Calculated properties

We ran PBEsol on the (10-10) face of Nb2V3Al in P63/mmc (4.2 Å thick film) and found that its specific surface energy is 2.8 J/m2.